formula & symmetry & system & functional & remark & VBM depth below vacuum [eV] & experimental value \\
\hline
tetradymite-type Sb$_{2}$SeTe$_{2}$ & - & freestanding sheet, 3-layer & PBE+D3(BJ) & - & 4.65 & - \\
InAs(001) surface & Pa$\bar{3}$ & 3.7 Å thick film & r2SCAN & - & 5.54 & InAs (F-43m): ionisation energy = 5.3 eV (photoemission threshold) \\
BiNbLi$_{2}$O$_{6}$(11$\bar{2}$0) surface & R$\bar{3}$ & 10.4 Å thick film & PBEsol & - & 7.17 & - \\
Bi$_{2}$Te$_{3}$ & - & freestanding sheet & HSE06 & - & 5.72 & - \\
CdTeMoO6 & P-421m & sheet, 1 layer & r2SCAN & - & 8.39 & - \\
In2SeS & R3m & sheet, 1 layer & PBE+D3(BJ) & doubtful & 6.29 & - \\
PbCa$_{2}$F$_{6}$(10$\bar{1}$0) surface & P$\bar{3}$m1 & 10.4 Å thick film & PBE & - & 6.82 & - \\
MoWS$_{4}$ & Cm & freestanding sheet, 2-layer & PBE+D3(BJ) & doubtful & 5.35 & - \\